Formula & Space group & Theory & B$_{0}$ [GPa] \\
\hline
C5H5N6NaO & P21/c & r²SCAN+rVV10 & 21 \\
PdNi$_{3}$Sc$_{4}$ & R-3m, no. 166 & r2SCAN meta-GGA & 117 \\
NiIr2Zn5 & I4/mmm & r2SCAN meta-GGA & 184 \\
Cu₂Ge₂Tb & I4/mmm & r2SCAN meta-GGA & 112 \\